With MACE-MPA-0 (machine-learned potential), we obtain for monoclinic Ag2Ga2GeO6 (C2/m, #12) an incompressibility of 107 GPa. Calculations on trigonal Nb6WCN6 (P3m1, #156) with HSE yield an incompressibility of 359 GPa. Calculations on monoclinic Al2Nb2C3 (C2/m, #12) with PET-OMAD-S (machine-learned potential) yield an incompressibility of 178 GPa. With GGA-PBEsol, we obtain for tetragonal Pt3Ag2 (I4/mmm, #139) an incompressibility of 199 GPa. Calculations on tetragonal HfCoPt2 (P4/mmm, #123) with GGA-PBEsol yield an incompressibility of 244 GPa. With GGA-PBEsol, we obtain for cubic Li3TeF (Pm-3m, #221) an incompressibility of 43 GPa. With SevenNet-0 (machine-learned potential), we obtain for Mn2FePdNi2 (P4mm) (remark: doubtful: it relaxed to a cell whose proportions differ from the given one's by over 8%) an incompressibility of 146 GPa. With r²SCAN, we obtain for orthorhombic CsRb3Au4O4 (Imm2, #44) an incompressibility of 29 GPa. With EAM (force field), we obtain for Co2NiCu2 (I4mm) an incompressibility of 153 GPa. With HSEsol, we obtain for hexagonal LaAu3 (P6_3/mmc, #194) an incompressibility of 95 GPa. Calculations on tetragonal Co2Al3 (I4/mmm, #139) with PET-OMat-S (machine-learned potential) yield an incompressibility of 145 GPa. Calculations on Zr3Ti4As4 (Immm) with MACE-MPA-0 (machine-learned potential) yield an incompressibility of 169 GPa. With r²SCAN, we obtain for monoclinic LaY5N6 (C2/m, #12) an incompressibility of 161 GPa. Calculations on trigonal YSiTe3 (P-31m, #162) with MACE-MPA-0+D3(BJ) (machine-learned potential) yield an incompressibility of 19 GPa. Calculations on tetragonal V8Sn (I4/mmm, #139) with GGA-PBEsol yield an incompressibility of 180 GPa. With GGA-PBEsol, we obtain for tetragonal Sr4Ca4SiGe3 (I4mm, #107) an incompressibility of 34 GPa. Calculations on tetragonal W2MoGe3Si3 (I4mm, #107) with GGA-PBEsol yield an incompressibility of 206 GPa. With SevenNet-l3i5 (machine-learned potential), we obtain for monoclinic Mg2Zn8Se2Te5S3 (Pm, #6) an incompressibility of 50 GPa. With PET-OMAD-S (machine-learned potential), we obtain for YSc2N3 (Pmmn) an incompressibility of 184 GPa. Calculations on spinel Mg2VO4 with GGA-PBEsol yield an incompressibility of 163 GPa. Calculations on orthorhombic SnSi7C8 (Pmm2, #25) with PET-MAD-S 1.6 (machine-learned potential) yield an incompressibility of 199 GPa. Calculations on orthorhombic Nb4VRu3 (Cmmm, #65) with PET-OMat-S (machine-learned potential) yield an incompressibility of 219 GPa. With EAM (force field), we obtain for tetragonal Ti2Ni2CuAl5 (P4/mbm, #127) an incompressibility of 82 GPa. With PET-OMat-S (machine-learned potential), we obtain for rhombohedral MoCu5 (R32, #155) an incompressibility of 157 GPa.